First-principles data

r2SCAN predicts that La3Pd2Sn4 (C2/m, #12) has a Drude plasma frequency of 2.48 eV, a r.m.s. Fermi speed of 3.61 ×10⁵ m/s, a ρ0 × λ of 31.4 ×10⁻¹⁶ Ω m², a lowest free-carrier plasma energy of 1.60 eV, a Drude plasma energy (maximum over directions) of 3.00 eV and a best-axis ρλ of 23.8 ×10⁻¹⁶ Ω m².
r2SCAN gives CoRuScTa (P4mm, #99) a Drude plasma frequency of 3.69 eV, a r.m.s. Fermi speed of 4.01 ×10⁵ m/s, a ρ0 × λ of 15.8 ×10⁻¹⁶ Ω m², a lowest free-carrier plasma energy of 3.48 eV, a Drude plasma energy (maximum over directions) of 3.79 eV and a best-axis ρλ of 15.5 ×10⁻¹⁶ Ω m².